First-principles data

1. ZrSSe, freestanding sheet: PET-OMat-S (machine-learned potential) lowest optical phonon at the zone centre (negative if imaginary) 94.26 cm⁻¹